Calculated properties

## Ca3SSe2 (Immm, no. 71)
r²SCAN+rVV10 results
ΔH_f: -2.4 eV per atom

## SrAl2P2 (P63/mmc), at 600 K
r2SCAN results
50% thermal conductivity accumulation frequency at 100 nm grain size: 109 1/cm
90% thermal conductivity accumulation frequency at 100 nm grain size: 256 1/cm

## H2LiO4P (Pna2_1, no. 33)
r2SCAN results
ΔH_f: -2.0 eV per atom
experimental value: formation enthalpy -1586.6 kJ/mol (298 K)

## La(HCO2)3 (R3m, no. 160)
r2SCAN results
high-frequency dielectric constant: 2.91
ε_ion: 4.56
n: 1.71
optical anisotropy Δn: 0.018
below-gap reflectance: 0.068
α_e: 12.9 Å³ per formula unit

## ordered W0.5Mo0.5Te2 (Cmm2, no. 35), electrons as charge carriers
r²SCAN+SOC results
remark: The undoped crystal's own electrons and holes change the coefficient by 10 μV/K or more up to 10¹⁹ per cm³ at 900 K, and the second set's often at heavier doping and lower temperature too. Those values hang on the gap, and on giving electrons and holes the same relaxation time. r2SCAN usually makes a gap too narrow. HSE06 gives these bands a gap of 1.07 eV
Seebeck coefficient (1e+18 cm⁻³ doping, 300 K): -573 μV/K
Seebeck coefficient (1e+19 cm⁻³ doping, 300 K): -379 μV/K
Seebeck coefficient (1e+20 cm⁻³ doping, 300 K): -207 μV/K
Seebeck coefficient (1e+21 cm⁻³ doping, 300 K): -74 μV/K

## ordered Ga0.875Al0.125Sb (F-43m, no. 216), Ga 2p XPS peak, reference: gallium, in space group 64
r2SCAN results
binding energy E_B (E_VBM = 0): 1116.80 eV
XPS chemical shift: 0.40 eV
initial-state shift: -0.01 eV
final-state relaxation component of ΔBE: 0.41 eV

## K2Nb5O15Y (Cmmm, no. 65)
r2SCAN results
ΔH_f: -3.0 eV per atom

## sudburyite (PdSb) (P6_3/mmc, no. 194)
PBEsol+SOC results
electron-phonon interaction constant λ_el-ph: 0.53
share of the total EPC constant due to the three lowest-frequency phonon branches: 59 %
superconducting critical temperature T_c: 0.88 K
T_c (anisotropic): 1.0 K
McMillan T_c: 1.0 K
Allen-Dynes superconducting critical temperature: 1.0 K
experimental value: superconducting temperature 1.5 K (B8_1)

## ordered W0.5Mo0.5S2 (P-6m2, no. 187), hole transport
r²SCAN+SOC results
remark: The undoped crystal's own electrons and holes change the coefficient by 10 μV/K or more up to 10¹⁸ per cm³ at 900 K, and the second set's often at heavier doping and lower temperature too. Those values hang on the gap, and on giving electrons and holes the same relaxation time. r2SCAN usually makes a gap too narrow. HSE06 gives these bands a gap of 1.34 eV
Seebeck coefficient (1e+18 cm⁻³ doping, 600 K): 539 μV/K
Seebeck coefficient (1e+19 cm⁻³ doping, 600 K): 342 μV/K
Seebeck coefficient (1e+20 cm⁻³ doping, 600 K): 156 μV/K
Seebeck coefficient (1e+21 cm⁻³ doping, 600 K): 63 μV/K

## CrCuO4 (C2/c, no. 15)
r²SCAN and HSE06 results
frequency ω of the strongest infrared-active mode: 880 1/cm
I_IR of the strongest band: 1699 km/mol
total intensity of the IR-active modes: 4689 km/mol
highest LO frequency of the IR-active modes: 1013 1/cm

## In2SnTe4 (I-4)
r²SCAN+SOC results
remark: The undoped crystal's own electrons and holes change the coefficient by 10 μV/K or more up to 10¹⁹ per cm³ at 600 K and up to 10¹⁹ at 900 K, and the second set's often at heavier doping and lower temperature too. Those values, of which some even have their sign reversed, hang on the gap, and on giving electrons and holes the same relaxation time. r2SCAN usually makes a gap too narrow. HSE06 gives these bands a gap of 0.66 eV
intrinsic σ/τ at room temperature: 0.00061 ×10¹⁸ per Ω m s
intrinsic σ/τ at 600 K: 0.11 ×10¹⁸ per Ω m s
intrinsic σ/τ at 900 K: 0.74 ×10¹⁸ per Ω m s

## omeiite (OsAs2) (Pnnm)
r2SCAN results
ΔH_f: -0.3 eV per atom

## α-Cl2Zn, electrons as charge carriers
r²SCAN+SOC results
Seebeck coefficient (1e+18 cm⁻³ doping, 300 K): -388 μV/K
Seebeck coefficient (1e+19 cm⁻³ doping, 300 K): -199 μV/K
Seebeck coefficient (1e+20 cm⁻³ doping, 300 K): -62 μV/K

## Cu2HgSiSe4 (I-42m)
r²SCAN+SOC results
remark: The undoped crystal's own electrons and holes change the coefficient by 10 μV/K or more up to 10¹⁸ per cm³ at 300 K, up to 10¹⁹ at 600 K and up to 10²⁰ at 900 K, and the second set's often at heavier doping and lower temperature too. Those values, of which some even have their sign reversed, hang on the gap, and on giving electrons and holes the same relaxation time. r2SCAN usually makes a gap too narrow. HSE06 gives these bands a gap of 0.88 eV
Seebeck coefficient along a at zero doping and T = 300 K: -266 μV/K
Seebeck coefficient along a at zero doping and T = 600 K: -135 μV/K
Seebeck coefficient along a at zero doping and T = 900 K: -121 μV/K
S_c (undoped, 300 K): -257 μV/K
S_c (undoped, 600 K): -118 μV/K
S_c (undoped, 900 K): -75 μV/K

## AuO2Sc (R-3m, no. 166), at T = 600 K
r2SCAN results
median mean free path of heat carriers: 14 nm
median group speed of heat-conducting phonon modes: 3.0 km/s
median lifetime of heat-carrying phonons: 4.6 ps

## AlMgY (P-62m, no. 189)
r2SCAN results
unscreened plasma energy ħω_pl: 1.8 eV
RMS Fermi speed: 0.44 ×10⁶ m/s
logarithmic moment ω_ln of the Eliashberg function: 18 meV
root-mean-square phonon energy ħω_2 weighted by electron–phonon coupling: 22 meV
Eliashberg function moment 2∫ω α²F(ω) dω: 49 meV²
energy below which phonons contribute 50% of the EPC constant λ: 17 meV

## Cu3La3Sb4 (I-43d, no. 220), hole transport
r²SCAN+SOC results
remark: The undoped crystal's own electrons and holes change the coefficient by 10 μV/K or more up to 10¹⁹ per cm³ at 600 K and up to 10²⁰ at 900 K, and the second set's often at heavier doping and lower temperature too. Those values, of which some even have their sign reversed, hang on the gap, and on giving electrons and holes the same relaxation time. r2SCAN usually makes a gap too narrow. HSE06 gives these bands a gap of 0.40 eV
Seebeck coefficient (1e+18 cm⁻³ doping, 900 K): -91 μV/K
Seebeck coefficient (1e+19 cm⁻³ doping, 900 K): -17 μV/K
Seebeck coefficient (1e+20 cm⁻³ doping, 900 K): 247 μV/K
Seebeck coefficient (1e+21 cm⁻³ doping, 900 K): 113 μV/K

## beta-MgCl2 (P-3m1), electrons
r²SCAN+SOC results
maximum PF/τ at room temperature: 2.6 ×10¹⁰ W/(m K² s)
maximum PF/τ at 600 K: 7.2 ×10¹⁰ W/(m K² s)
maximum PF/τ at 900 K: 13 ×10¹⁰ W/(m K² s)

## orthorhombic CrO3Sm
r²SCAN+U results
maximum phonon frequency: 715 1/cm
arithmetic mean of the phonon frequencies: 358 1/cm
Debye temperature θ_D from the average phonon frequency: 686 K
widest gap in the phonon density of states: 94 1/cm
phonon zero-point energy E_ZP: 66.5 meV/atom
c_v at 298 K: 0.382 kJ/(kg K)

## Mg2NiO3 (Immm)
r²SCAN+U results
cell volume per atom: 9 Å^3/atom

## BeIn2Se4 (I-42m, no. 121), at T = 300 K
r²SCAN+rVV10 results
ω at 50% κ_ph accumulation: 36 1/cm
ω at 90% κ_ph accumulation: 66 1/cm

## InSiTe3 (P-31m, no. 162), electrons as charge carriers
PBEsol on HSE06 bands+SOC results
transport effective mass along the a axis at room temperature: 0.41 m_e
conductivity effective mass m*_σ along c (T = 300 K): 0.32 m_e

## pseudowollastonite-type O3SiSr, hole transport
HSE06+SOC results
remark: The holes are so heavy that they may hop rather than move in bands, which the calculation assumes
Seebeck coefficient (1e+18 cm⁻³ doping, 900 K): 844 μV/K
Seebeck coefficient (1e+19 cm⁻³ doping, 900 K): 646 μV/K
Seebeck coefficient (1e+20 cm⁻³ doping, 900 K): 447 μV/K
Seebeck coefficient (1e+21 cm⁻³ doping, 900 K): 249 μV/K

## MgMoO4 (Cmcm)
r2SCAN results
rms vibrational amplitude of magnesium along a single axis at T = 0 K: 0.052 Å
rms vibrational amplitude of molybdenum along a single axis at T = 0 K: 0.034 Å
rms vibrational amplitude of oxygen along a single axis at T = 0 K: 0.059 Å